| formula | system | functional | remark | equilibrium charge state for any Fermi level position in the Si gap [e] |
|---|---|---|---|---|
| missing O atom near the interface of a SiO$_2$ film on Si(110) | at a depth of 4.7 Å in amorphous SiO$_2$ from interface 2, 2-fold coordinated by Si | HISS | one site in one model; shallow levels aren't counted | 0.00 |